{"compound": "rhombohedral Al5P2As2Sb", "space_group": "R3m", "method": "DFT (LDA)", "effective mass of electrons [m_e]": 0.33}
{"compound": "CuAu-ordered GaAlAs2", "space_group": "P-4m2", "system": "-1.5% biaxial strain in the (001) plane", "method": "rSCAN", "effective mass of electrons [m_e]": 0.16}
{"compound": "SiGeO4", "space_group": "P1", "method": "DFT-PBE", "effective mass of electrons [m_e]": 0.81}
{"compound": "monoclinic Mo3WS6Se2", "space_group": "Cm", "system": "+1.5% biaxial strain in the (100) plane", "method": "DFT-PBE", "effective mass of electrons [m_e]": 0.65}
{"compound": "19H-SiC", "system": "-0.5% biaxial strain in the (10-10) plane", "method": "DFT-PBE", "effective mass of electrons [m_e]": 0.40, "expt.": "unstrained SiC (6H, P63mc): electron mass = 0.69 m_e"}
{"compound": "trigonal Zn3CdS2Se2", "space_group": "P3m1", "system": "-3.6% biaxial strain in the (0001) plane, other dimensions held", "method": "DFT-PBE", "effective mass of electrons [m_e]": 0.12}
{"compound": "ScInN2", "space_group": "P4/mmm", "method": "DFT-PBEsol", "effective mass of electrons [m_e]": 0.11}
{"compound": "orthorhombic Bi2Se3", "space_group": "Pnma", "method": "SCAN", "effective mass of electrons [m_e]": 0.27, "expt.": "Bi2Se3 (R-3m): electron mass = 0.155 m_e"}
{"compound": "Nowotny–Juza ZnLiP", "system": "+0.75% uniaxial strain along [110]", "method": "DFT-PBEsol", "remark": "doubtful", "effective mass of electrons [m_e]": 0.32}
{"compound": "monoclinic ordered Hf0.5Zr0.5Se2", "space_group": "P21/m", "system": "-3% uniaxial strain along [100]", "method": "DFT-r2SCAN", "effective mass of electrons [m_e]": 0.42}
{"compound": "W3S4Se2", "system": "two-dimensional structure", "method": "WC", "remark": "doubtful", "effective mass of electrons [m_e]": 0.33}
{"compound": "monoclinic Li5In3O4", "space_group": "Pm", "method": "DFT-PBEsol", "remark": "doubtful", "effective mass of electrons [m_e]": 0.59}
{"compound": "Ba3ZrTi2O9", "space_group": "P4mm", "system": "at 15 GPa", "method": "DFT-r2SCAN", "effective mass of electrons [m_e]": 0.66}
{"compound": "monoclinic WTiO5", "space_group": "C2", "system": "on the lattice of HfWO5", "method": "AM05", "remark": "doubtful", "effective mass of electrons [m_e]": 1.55}
{"compound": "monoclinic ordered Ge2.5Si0.5N4", "space_group": "Pm", "system": "+1% uniaxial strain along [010], other dimensions held", "method": "DFT (LDA)", "effective mass of electrons [m_e]": 0.31}
{"compound": "trigonal SnCd3Se3Te", "space_group": "P3m1", "method": "DFT-PBE", "effective mass of electrons [m_e]": 0.12}
{"compound": "orthorhombic ordered W0.25Mo0.75Te2", "space_group": "Pmm2", "system": "-1.6% biaxial strain in the (010) plane", "method": "rev-vdW-DF2", "remark": "doubtful", "effective mass of electrons [m_e]": 0.44}
{"compound": "tetragonal HgNa2O2", "space_group": "I4/mmm", "system": "+0.8% biaxial strain in the (001) plane", "method": "GLLB-SC", "effective mass of electrons [m_e]": 0.76}
{"compound": "orthorhombic MgSiN2", "space_group": "Pna21", "method": "DFT (LDA)", "effective mass of electrons [m_e]": 0.38}
{"compound": "rhombohedral HfSiC2", "space_group": "R3m", "system": "-3% biaxial strain in the (0001) plane", "method": "DFT-PBEsol", "effective mass of electrons [m_e]": 0.86}
{"compound": "GaAlAsSb", "space_group": "P3m1", "system": "-1% biaxial strain in the (0001) plane", "method": "PBE+D4", "effective mass of electrons [m_e]": 0.11}
{"compound": "rhombohedral ordered Ba0.25Sr0.75F2", "space_group": "R-3m", "system": "-1% biaxial strain in the (0001) plane", "method": "DFT-PBEsol", "effective mass of electrons [m_e]": 0.50}
{"compound": "rhombohedral SnTiBiLiO6", "space_group": "R3", "method": "revTPSS", "effective mass of electrons [m_e]": 2.89}
{"compound": "rhombohedral NbTaLi2O6", "space_group": "R3", "system": "+1% biaxial strain in the (0001) plane", "method": "DFT-PBEsol", "remark": "doubtful", "effective mass of electrons [m_e]": 1.21}